Within SCC-DFTB+LJ (tight binding), C31H19N3 (Cc) (-1% equibiaxial strain in (001)) is found to have a theoretical lowest direct bandgap of 2.778 eV.
Within WC, a two-dimensional structure of ScGeBiTe4 (strained +0.75% along both in-plane axes) is found to have a theoretical lowest direct bandgap of 0.872 eV.
TlInCl6 (C2) (-3.6% equibiaxial strain in (001)) was studied in PBEsol+D3(BJ), where its theoretical lowest direct bandgap equals 2.655 eV.
Within r2SCANh, Li2ZnBr2I2 (P1) (uniaxially strained by -1% along [010]) is found to have a theoretical lowest direct bandgap of 4.610 eV.